Computed values

Compound & Case & Theory & Remark & Result \\
\hline
hydroxyl-terminated hexagonal La2O3(0001) with a surface OH density of 10.0 nm⁻² & surface O atom (bonded to H and 3 La, and to Zr of the adsorbate; donating an H bond to N; 0.1 Å below the adsorbate-free surface's top heavy atom) beside the adsorbed product of the step O-H* + Zr(NMe2)4 → O-Zr(NMe2)3* + HNMe2, coverage 0.83 per nm² & r²SCAN ΔSCF on r²SCAN+rVV10 geometries & its lab check passed, but had no case like this; one of several forms of this termination; the surface is metastable, as it has a lower form; the substrate's O line converged slowly; the product may have lower forms & O 1s initial-state shift vs. the substrate line 0.98 eV \\
clean β-Si3N4(0001) surface & O atom (bonded to C; O-C 1.14 Å; one of 2 alike) of intact adsorbed dicobalt hexacarbonyl tert-butylacetylene, coverage 0.67 per nm² & r²SCAN ΔSCF on r²SCAN+rVV10 geometries & not checked against measurements; the surface is metastable, as it has a lower form; partly dissociated, with a bond stretched by over 18%; at best metastable, as a reacted form is lower; a bond of the surface opens & initial-state part of the O 1s shift (relative to O bonded to C in gaseous CCTBA) 0.59 eV \\
clean monoclinic HfO2(-111) surface & O atom (bonded to O and 2 Hf of the surface) of adsorbed atomic O, coverage 0.76 per nm² & r²SCAN ΔSCF on r²SCAN+rVV10 geometries & its lab check passed, but had no case like this & O 1s initial-state shift vs. the substrate line 2.02 eV \\
low-cristobalite SiO2 (101) facet terminated by single silanols at 4.9/nm² & O atom (in C9H24N3O3Zr; bonded to O and C; accepting 2 H bonds from O) of the adsorbed product of the step O-Zr(NEtMe)3* + O3 → O-Zr(NEtMe)2(NMeCHMe-OOOH)* (earlier: Zr(NEtMe)4 binds at O-H and loses NEtMe as HNEtMe), coverage 0.61 per nm² & r²SCAN ΔSCF on r²SCAN+rVV10 geometries & its lab check passed, but had no case like this; the product may have lower forms & O 1s initial-state shift vs. the substrate line 1.66 eV \\